spinel MnFe2O4 (Fd-3m), start: HSE06 by DFT (HSE06) => HSE06 band gap before the G0W0 quasiparticle correction 1.63 eV